Computed values

With optB86b-vdW on r²SCAN geometries, we obtain for Pt diffusion via vacancies in B2 Ti1 (P6/mmm) (on the Ti sublattice, in a pair with one Ti vacancy) (remark: the same calculation in r2SCAN missed its lab check; may not be converged with the cell's size) an activation energy of diffusion at a fixed vacancy concentration of 4.59 eV. With rev-vdW-DF2//r²SCAN+rVV10, we obtain for the reaction Ta(NMe2)5 → Ta(NMe2)4* + NMe2* (dissociative adsorption) on clean platinum (111) surface (1.07 nm² supercell) (remark: r2SCAN+rVV10 missed its lab check on barriers; a higher saddle may lie on the way; crowded by its periodic images; its electronic state is in doubt; the saddle covers only a later part of the step; the saddle may be that of another motion) an activation barrier relative to an intermediate of 0.02 eV, an apparent activation energy (TS relative to the separated reactants) of -1.43 eV and a ΔE‡_overall, largest rise from any state to a subsequent one of 0.02 eV. With HSE06 ΔSCF on r²SCAN+rVV10 geometries, we obtain for a C atom (bonded to H, O and 2 C) of intact adsorbed iPrOH on aminated monoclinic HfO2(001), with 3.8 bridging NH2 and 3.8 bridging OH per nm² (coverage 0.95 per nm²) (remark: its lab check passed, but had no case like this; the surface is metastable, as it has a lower form) a binding energy E_b of the carbon 1s level with respect to the vacuum level of the surface without adsorbates (calibrated to one measured line) of 291.84 eV. Calculations on an O atom (bonded to 2 In and 1 Ga at 1.84 to 2.17 Å) (the lower in coupling of 2 such) in amorphous InGaZnO_x (In/Ga/Zn molar ratio 4/1/1) (quenched structure 6, no defects) with LAK on r²SCAN geometries (remark: such values missed their lab check; a learned potential made the glass) yield a ¹⁷O C_Q of 4.52 MHz. With PBEsol on HSE06 geometries, we obtain for Li on Zn's site next to Li on Zn's site in InGaZnO4 (P2/m) (Ga and Zn ordered in rows, charge -1, spin 1/2, about Cs symmetry) a net spin magnetization summed over all Ga sites of -0.01 electrons, a net spin magnetization summed over all In sites of 0.00 electrons, a net spin magnetization summed over all Li sites of -0.01 electrons, a net spin magnetization summed over all O sites of 1.00 electrons and a net spin magnetization summed over all Zn sites of 0.01 electrons. Calculations on Cu at the coincidence interface of Mo(110) with N-terminated wurtzite AlN(000-1) (one solute atom per 0.84 nm², matched at 6:5 surface cells, rotated by 19.5°, AlN strained by 1.4% and -0.6%) with r2SCAN meta-GGA (remark: this method missed its lab check; an idealized interface, with no sites tried inside the AlN) yield a Δ(2γ_int) per solute atom in the Rice-Wang model, solute on the Mo fracture surface (negative = embrittling) of 0.04 eV and a change in the Griffith work of interfacial separation due to the solute (solute on the Mo fracture surface) of 0.01 J/m². Calculations on an O atom (bonded to 1 In, 1 Ga and 2 Zn; 3.20 Å from the defect) at an O vacancy (charge 0; the missing O was bonded to 2 In, 1 Ga and 1 Zn; nearest metals In at 2.3 Å, In at 2.4 Å, Zn at 2.5 Å, Ga at 3.0 Å and Zn at 3.2 Å) in amorphous InGaZnO_x (In/Ga/Zn molar ratio 2/1/3) with r2SCAN meta-GGA (remark: such values missed their lab check; a learned potential made the glass) yield a ¹⁷O C_Q of 1.76 MHz and a quadrupolar asymmetry of 0.88. Calculations on Cd on Ti's site in tetragonal SrTiO3 (I4/mcm) (charge -1, spin 1/2, about C1 symmetry, nucleus: Ti with 6 O at 1.87 to 2.05 Å, 2.02 Å from the atom with the most spin) with r²SCAN on HSE06 geometries (remark: this charge is never the stable one; some of the distortion may be the host's own) yield a C_Q(⁴⁷Ti) of -26.1 MHz and a net spin within the atom's Voronoi cell of -0.025 electrons. Calculations on F_{i}-Ti_{Zr} in monoclinic ZrO2 (P21/c) (charge -2, spin 1/2, about C1 symmetry, nucleus: Zr with 7 O at 2.08 to 2.25 Å, 3.39 Å from the atom with the most spin) with PBEsol on HSE06 geometries (remark: hardly checked against measurements for such a metal; the isotropic part lacks core polarization) yield an axial hyperfine parameter b of ⁹¹Zr (defined by A∥ = a + 2b) of 0.47 MHz. Calculations on an ordered monolayer of the phosphonic acid C11H26NO3P (R-PO(OH)2 → RPO3H* + ½ H2, R = 11-aminoundecyl) on adsorbate-free Au(111) surface with BEEF-vdW on rev-vdW-DF2 geometries (remark: not checked against measurements; without the herringbone reconstruction; a small difference, which magnifies errors) yield a differential reaction energy per molecule from 3.43 to 3.92 molecules/nm² (negative = favorable) of -0.1 eV and a differential reaction energy per molecule from 3.92 to 4.58 molecules/nm² (negative = favorable) of -0.7 eV. With ωB97X-D3(BJ), we obtain for the gas-phase protolysis Ti(NH2)3Cl + NH3 → Ti(NH2)4 + HCl a length of the reacting Ti–Cl bond in the first reactant of 2.24 Å, a Ti-Cl Mayer BO (reacting bond, reactant 1) of 0.98, an atomic charge of Ti in the first reactant from Hirshfeld population analysis of 0.54 e, a d(H–N) of the reacting bond in the second reactant of 1.01 Å and a Mayer's bond order for the reacting hydrogen-nitrogen bond in the second-listed reactant of 1.00. With r²SCAN with semicore states, we obtain for an O atom (bonded to 1 Ga and 3 Zn at 1.87 to 2.15 Å) (the lower in coupling of 2 such) in amorphous ternary oxide containing gallium and zinc in a mole ratio of 1 to 2 (quenched structure 5, no defects) (remark: such values missed their lab check; a learned potential made the glass) a ¹⁷O C_Q of -3.46 MHz.